Calculated properties

Ta3Nb2Ge4 (P2_1/c, #14), (11-1) surface; r2SCAN; surface energy 1.56 J m-2
Hf2AlSi2 (P4/mbm), (100) surface; r2SCAN; surface energy 1.35 J m-2
Zr5Sb3S (P63/mcm), (21-32) surface; r2SCAN; surface energy 1.17 J m-2
HfNbB3 (Cmcm), (170) surface; r2SCAN; surface energy 3.16 J m-2
Ti3V (Immm, #71), (010) surface; r2SCAN; surface energy 1.94 J m-2
Cu3VTe2Se2 (Cmm2, #35), (021) surface; r2SCAN (remark: may be polar); surface energy 0.58 J m-2
ordered In0.9375Al0.0625Sb (Cm, #8), (010) surface; r²SCAN+rVV10; surface energy 0.50 J m-2
Ga4AsP3 (P-43m), (100) surface; r2SCAN; surface energy 1.16 J m-2
RhPt (R-3m), (10-11) surface; r2SCAN; surface energy 2.30 J m-2
Nd8YCr7O24 (P-1), (20-3) surface; r2SCAN; surface energy 1.49 J m-2
TlAuBr4 (C2/c), (20-1) surface; r²SCAN+rVV10 (remark: may be polar); surface energy 0.27 J m-2
Ti6ON2 (Pnnm, #58), (011) surface; r2SCAN; surface energy 2.48 J m-2
KPbVO4 (Pnma), (100) surface; PBEsol; surface energy 0.29 J m-2
Zr6ON (R32, #155), (10-14) surface; r2SCAN; surface energy 1.99 J m-2
La3Ni4P4 (Immm, #71), (017) surface, no spin; r2SCAN; surface energy 1.00 J m-2
Zr2Ni2Ag (P4/mbm, #127), (201) surface, no spin; r2SCAN; surface energy 1.77 J m-2
LiAl2Te3I (Cm, #8), (101) surface; r²SCAN+rVV10 (remark: may be polar); surface energy 0.36 J m-2
Ca4As2S (I-42d, #122), (112) surface; r²SCAN+rVV10 (remark: may be polar); surface energy 0.88 J m-2
Zr8Pd3In (P4/mmm, #123), (001) surface; r2SCAN; surface energy 1.50 J m-2
CaGe2B2O8 (P-1, #2), (1-10) surface; r²SCAN+rVV10; surface energy 0.78 J m-2
Ba7PdW8O32 (P1, #1), (1-20) surface; r2SCAN; surface energy 0.50 J m-2
Co14Ni (P42/mnm), (101) surface; r2SCAN; surface energy 2.38 J m-2
MgNi4O6 (Cmcm, #63), (001) surface; r2SCAN; surface energy 1.33 J m-2
Ti5NbC4 (C2/m, #12), (100) surface; r2SCAN; surface energy 1.83 J m-2